Compound, Symmetry, System, Theory, Result
KNi4P3, P4/mmm, -, DFT-r2SCAN, modulus of rigidity 33 GPa; elastic modulus (E) 86 GPa
Mg3Rh2Cu2CdSb4, P-4m2, -, r2SCAN+rVV10, calculated density 7.03 g/cc; energy relative to competing phases 32 meV per atom; cohesion energy 3.52 eV/atom; electronic DOS g(EF) 0.37 per eV per atom
Ac3SbAsN, Pnma, -, r2SCAN+rVV10, K0 42 GPa
SnP2N4, Cmm2, -, DFT-HSE06, theoretical E_gap 3.8 eV
InNbMoO7, P-3, -, r2SCAN+rVV10, calculated density 4.89 g/cc; energy relative to competing phases 129 meV per atom; cohesion energy 5.78 eV/atom
Sc2Co3Ga (11-23) surface, R-3m, -, DFT-r2SCAN, workfunction 3.8 eV
Cu2ReCl6, C2/c, -, DFT-r2SCAN, largest local moment 1.71 μB; spontaneous magnetization 0.00 T; energy by which FM order is favored over the best competing order -25 meV per magnetic atom
ordered In0.25Al0.75P, P63mc, -, DFT-r2SCAN, K0 84 GPa
GdNi3Co4O12, Im-3, "(100) surface, slab: large", RPBE, DFT-RPBE adsorption energy E_ads of H -1.62 eV; DFT-RPBE adsorption energy E_ads of Cl 0.19 eV; ΔE_H* − ΔE_Cl* (RPBE) -1.81 eV
Na3BeZn2P3, Cmcm, -, DFT-r2SCAN, calculated density 2.95 g/cc; energy relative to competing phases 1 meV per atom; cohesion energy 2.81 eV/atom
NaTl2Ba(BO3)3, R3, -, DFT-r2SCAN, formation enthalpy -2.1 eV/atom
ScHfN2 (10-11) surface, P-3m1, -, DFT-r2SCAN, workfunction 3.8 eV
CaRe9Ru50, P-62m, -, DFT-r2SCAN, net magnetic moment μ 0.0 μB per atom
Sb4Si3O12, I-43d, -, DFT-r2SCAN, net magnetic moment μ 0.0 μB per atom
MoO3 (3 0 2) surface, Pnma, -, r2SCAN+U, surface energy 0.3 J/m^2
MgB2N2 (10-14) surface, R-3m, -, DFT-r2SCAN, surface energy 0.5 J/m^2